Calculated properties

crystal	space group	case	theory	remark	result	lab value
tetragonal TiZrGe	No. 129	-	DFT (LDA)	doubtful: the average over energy may be far from the value at the Fermi level itself, and can even change the other way	D(E) averaged from about 0.2 eV below to about 0.2 eV above EF 0.833 states/eV per atom	-
trigonal Y3PtZn2	No. 164	on the lattice of Sc3PtZn2	DFT-r2SCAN	-	D(E) averaged from about 0.2 eV below to about 0.2 eV above EF 0.511 states/eV per atom; ħω_p (directional average) 4.169 eV; ωp (basal plane) 4.385 eV; ωp ∥ c 3.699 eV; orientationally averaged ρλ figure of merit 14.45 10⁻¹⁶ Ω m²; resistivity–mean free path product in the basal plane 13.47 10⁻¹⁶ Ω m²	-
rhombohedral elemental bismuth	-	+3% uniaxial strain along [1-100], other dimensions held	DFT-HSE06	without LO-TO splitting	highest phonon wavenumber at q = 0 (without LO–TO splitting) 113 cm⁻¹	unstrained Bi (rhombohedral, R-3m): highest zone-centre phonon = 90 cm⁻¹ (single crystal, 300 K, Raman scattering)
HgSnZn2Te4	I-4	-	DFT-HSE06	-	calculated direct band gap 1.533 eV; reciprocal of the direction-averaged inverse hole effective mass 0.467 m_0	-